Computed values

SnGaMg4 [P4/mmm] by MS-B86bl => energy of formation -0.12 eV per atom
K6B2Sb2AsP [P1] by DFT (PBEsol) => longitudinal speed of sound in a polycrystal 3.154 km/s, transverse speed of sound in a polycrystal 1.637 km/s, elastic Debye temperature 170.8 K
dinickel silicide [P4/nmm] by r2SCAN meta-GGA => resistivity from phonons at 300 K (in the basal plane) 15.29 μΩ cm, resistivity from phonons at 300 K (along c) 19.72 μΩ cm, electron-phonon coupling constant λ 0.168, electrons' mean free path at 300 K 16.77 nm [measured: Ni2Si (orthorhombic, Pnma): resistivity = 25 μΩ cm (approximate)]
Cu4ScLuO8 [I-4] by HSE06 hybrid DFT => energy of formation -1.63 eV per atom
FeTi2Hf [Immm] by DFT (PBEsol) => lowest optical phonon at the zone centre (negative if imaginary) 105.1 cm⁻¹
SnZnAgSc [Pmmm] by PET-OMat-S (machine-learned potential) => bulk modulus 74 GPa
OsSrRb2O6 [Fm-3m] by HSE06 hybrid DFT => volume 16.2 Å³ per atom
Zr6GaSi [P-6m2] by r2SCAN meta-GGA => volume 20.3 Å³ per atom
AuScO2 [R-3m] by r2SCAN meta-GGA => volume 13.9 Å³ per atom
PdTi5 [Cmmm] by PET-OMAD-S (machine-learned potential) => lowest optical phonon at the zone centre (negative if imaginary) 59.78 cm⁻¹
CuBa2O2F [R-3m] by optB86b-vdW (remark: doubtful) => mean electron mass 0.97 electron masses
InGaSe2I2 [P1] by rVV10 => highest zone-centre vibration of the computed cell 238.4 cm⁻¹, energy of mixing from GaSeI and InSeI in the C2/m structure 10.72 meV/atom
AgNi7 [Fm-3m] by r2SCAN meta-GGA => density 9.468 g/cm³, mean distance to the nearest neighbour 2.524 Å, lattice constant a 7.139 Å, mean distance from the Ni site to its 12 nearest neighbours 2.524 Å
ordered Hf1.5Ti0.5Rh [P4mm] by LDA+SOC => calculated band gap 0.00 eV
Cu2SrTe2 [I4/mmm] by PET-MAD-S 1.6 (machine-learned potential) => volume 24.4 Å³ per atom
ZrGe2CuN [P4/mmm] by HSE06 hybrid DFT => density of states within about 0.2 eV of the Fermi level 0.268 states/eV per atom
copper(II) sulfide [P4_2/mmc] by MACE-MPA-0 (machine-learned potential) => highest zone-centre vibration of the computed cell 303.4 cm⁻¹
NiAs-type TiSe [P63/mmc], +1% biaxial strain in the (11-20) plane by r2SCAN meta-GGA => strain normal to the (11-20) plane -0.950 %
MnTi4Hf [C2/m], -3.6% (001) biaxial strain by r2SCAN meta-GGA (remark: without LO-TO splitting) => top optical phonon 322 cm⁻¹
ordered Mg0.5Hg1.5La [P4/mmm] by HSEsol => density of states within about 0.2 eV of the Fermi level 0.686 states/eV per atom
Co4Nb3TaGe4 [P-43m] by DFT-LDA => volume 14.6 Å³ per atom
ordered Sn0.25Si0.75 [Pmmn], -1.5% (010) biaxial strain by OFR2 => volume 22.6 Å³ per atom
MgHgS2 [Cm] by HSE06 hybrid DFT => calculated smallest direct gap 2.518 eV
CoSrF6 [R-3m], +1.5% axial strain in the [1-100] direction by r2SCAN meta-GGA => lowest optical phonon at the zone centre (negative if imaginary) -42.61 cm⁻¹